{"formula": "LaSc2LuO6", "sg": "R32", "xc": "DFT (PBEsol)", "electron effective mass [m₀]": 0.65}
{"formula": "orthorhombic CuBiSeCl₂", "sg": "Cmcm, No. 63", "xc": "r²SCAN+D3(BJ)", "electron effective mass [m₀]": 0.40}
{"formula": "trigonal WMoSe₄", "sg": "P3̄m1, No. 164", "case": "at 6 GPa", "xc": "TPSS", "electron effective mass [m₀]": 0.44}
{"formula": "trigonal In₃GaTe₂Se₂", "sg": "P3m1, No. 156", "xc": "r²SCAN+D3(BJ)", "electron effective mass [m₀]": 0.11}
{"formula": "rhombohedral GeSi₄C₅", "sg": "R3m, No. 160", "xc": "PW91", "electron effective mass [m₀]": 0.38}
{"formula": "orthorhombic InGaAlN₃", "sg": "Cmc2₁, No. 36", "xc": "DFT (PBEsol)", "electron effective mass [m₀]": 0.17}
{"formula": "tetragonal ScPS₄", "sg": "I4̄, No. 82", "xc": "DFT (PBE)", "electron effective mass [m₀]": 1.23}
{"formula": "hexagonal Ge₃Si₃N₈", "sg": "P6̄, No. 174", "case": "+2% uniaxial strain along [0001]", "xc": "DFT (PBEsol)", "electron effective mass [m₀]": 0.36}
{"formula": "cubic perovskite KMgF₃", "xc": "RPBE", "electron effective mass [m₀]": 0.53}
{"formula": "β-Cu2HgI4", "sg": "I-42m", "case": "+1.2% biaxial strain in the (100) plane", "xc": "GFN1-xTB (tight binding)", "electron effective mass [m₀]": 0.24}
{"formula": "vacancy-ordered double perovskite Cs₂SnCl₆", "sg": "Fm3̄m, No. 225", "xc": "DFT (PBEsol)", "electron effective mass [m₀]": 0.54}
{"formula": "BaSrTi2O6", "sg": "R3m", "xc": "DFT (PBEsol)", "electron effective mass [m₀]": 0.76}
{"formula": "tetragonal CsPbBrCl₂", "sg": "P4/mmm, No. 123", "case": "-3% biaxial strain in the (100) plane, other dimensions held", "xc": "DFT (r2SCAN)", "remark": "doubtful: the result may have an error that comes from the set-up or the analysis", "electron effective mass [m₀]": 0.23}
{"formula": "rhombohedral In₄Se₃S", "sg": "R3m, No. 160", "case": "at 4 GPa", "xc": "PBE+D3(BJ)", "electron effective mass [m₀]": 0.08}
{"formula": "rhombohedral Al₂AsSb", "sg": "R3m, No. 160", "xc": "revTPSS", "remark": "doubtful", "electron effective mass [m₀]": 0.30}
{"formula": "TaVSe5", "sg": "Pm", "xc": "DFT (PBE)", "remark": "doubtful: the gap is so narrow that the bands may be inverted", "electron effective mass [m₀]": 1.39}